the reaction N2* → 2 N* on Co/Si-terminated CoSi(100) precovered with 15.4 Si per nm² (cell cross-section 1.17 nm^2) was studied in optB88-vdW//rev-vdW-DF2 (remark: the same calculation in rev-vdW-DF2 missed its lab check on clean surfaces' barriers; the surface itself rearranges; it binds differently on the clean surface), where its energy of the transition state less that on the clean surface, both relative to the gas equals -1.02 eV.
Within DD-PBE0 on HSE06 geometries, an Oᵢ center in β-Si₃N₄ (P6₃/m, No. 176) (charge -1, spin 1/2, about Cs symmetry, nucleus: Si with 4 N at 1.74 Å, 3.06 Å from the atom with the most spin) (remark: this charge is never the stable one; the isotropic part lacks core polarization) is found to have an isotropic ²⁹Si hyperfine coupling a of -0.92 MHz and an axial ²⁹Si hyperfine coupling b (A∥ = a + 2b) of -0.53 MHz.
Within r²SCAN+rVV10, a slab model of the orthorhombic Pca21 ZrO₂ (011) surface (free-standing, 8 cation layers) (polar axis: c, adsorbed H₂O: 3 per face, cell area: 38 Å²) (remark: not checked against measurements) is found to have a spacing between cation layers 7 and 8 (counted from the polarization's positive face) of 1.821 Å.
Within r²SCAN + spin-orbit coupling + Boltzmann transport, Al8Mo3 (C2/m) (remark: the same calculation in r2SCAN missed its lab check; it has a gap in HSE06, so may be no metal) is found to have an electron mean free path at 295 K, as ρλ over the phonon-limited resistivity (xx, along a) of 21.7 nm, an electron mean free path at 295 K, as ρλ over the phonon-limited resistivity (yy, along b) of 18.0 nm, an electron mean free path at 295 K, as ρλ over the phonon-limited resistivity (zz) of 24.8 nm, a current-weighted electron mean free path at 295 K (xx, along a) of 33.3 nm, a current-weighted electron mean free path at 295 K (yy, along b) of 29.9 nm and a current-weighted electron mean free path at 295 K (zz) of 37.5 nm.
cleavage of the Sn–O bond by the oxygen atom of NH₂OH in a Sn(OH)₃-OSn(OH)₃ cluster representing SnO₂ in water (3 additional explicit H₂O, etchant at 1 mol L⁻¹, path starting with binding of the new group at the metal center) was studied in LC-ωPBE-D3(BJ)/SMD//B3LYP-D4 (remark: this method missed its lab check; the change with temperature is unreliable; the metal has fewer neighbors than in many solids, so may react far more easily than its film; the metal may hold too few waters; ωB97M-V's barriers on metals are below measured ones; forms with a further bridge, which can be much lower, were left out), where its log10 of the Eyring rate per bond in s⁻¹ (80 °C, 1 mol/L of etchant) equals 5.3.
An In atom (bonded to 6 O at 2.10 to 2.27 Å) in non-crystalline InGaZnO₄ (quenched sample no. 6, free of defects) was studied in LAK on r²SCAN geometries (remark: such values missed their lab check, which had only other elements; a learned potential made the glass), where its quadrupole coupling C_Q of ¹¹⁵In equals -157 MHz.
A Ga atom (bonded to 5 O; 3.16 Å from the defect) at an O vacancy holding one H (charge +1; as H on metal; the missing O was bonded to 3 In and 1 Ga; nearest metals In at 2.2 Å, In at 2.3 Å, Zn at 2.8 Å, In at 2.8 Å and Ga at 3.3 Å) in amorphous 4:1:1 indium-gallium-zinc oxide was studied in LAK on r²SCAN geometries (remark: such values missed their lab check; a learned potential made the glass; the sign means little, as η is near 1), where its quadrupole coupling C_Q of ⁷¹Ga equals 6.3 MHz.
Within transition-state theory on r²SCAN+rVV10, the reaction HfCl4 → HfCl3* + Cl* at a full inhibitor layer of acetic acid (bound by AcOH → C2H3O2* + ½ H2; 7.6 per nm²) on bare Ru(0001) (1.57 nm² cell, gas at 10 Pa) (remark: not checked against measurements; the inhibitors move aside, over an unknown barrier; with estimated vibrations) is found to have a log10 of the prefactor of the reaction from the adsorbed state in s⁻¹ (250 °C) of 12.0 and a log10 of the rate constant of the reaction from the adsorbed state in s⁻¹ (250 °C) of -4.7.
Within r²SCAN on HSE06 geometries, a Liᵢ center in m-HfO₂ (charge 0, spin 1/2, about C1 symmetry, nucleus: Hf with 7 O at 2.03 to 2.25 Å, 3.65 Å from the atom with the most spin) (remark: this charge is never the stable one) is found to have a net spin on the atom (in its Voronoi cell) of 0.009 electrons.
Within ωB97M-V/SMD//B3LYP-D4, the cleavage of the Ge–Si bond by aqueous HF₂⁻ in the Ge(OH)₃-SiH₃ cluster model of SiGe (microsolvated by 3 extra waters, 1 mol/L etchant, associative route) (remark: this method missed its lab check) is found to have an electronic energy of the product complex relative to the separated reactants of -60.8 kJ/mol.
RuAl(110)/TiN(111) CSL heterointerface (Ti-terminated TiN) with interstitial O (one impurity atom per 1.64 nm², near-coincidence match of 13:21 surface cells, in-plane rotation 11.3°, misfit accommodated by straining TiN 1.7% and -1.2%) was studied in RPBE (remark: the same calculation in r2SCAN missed its lab check; an idealized interface, with no sites tried inside the TiN; the conductor would break within itself first), where its Rice-Wang change in the work of separation per solute atom (negative if embrittling) (solute on the RuAl fracture surface) equals -0.19 eV.
A Mg atom (bonded to 5 C, and to 2 Ni and Al of the surface) of intact adsorbed MgCp2 on bare NiAl(110) (coverage 1.08 per nm²) was studied in r²SCAN ΔSCF on r²SCAN+rVV10 geometries (remark: its lab check passed, but had no case like this; partly dissociated, with a bond stretched by over 18%; its calibration, in a metal, may not carry over), where its core-level Mg 2p3/2 binding energy (from the Fermi level, calibrated to one measured line) equals 50.42 eV.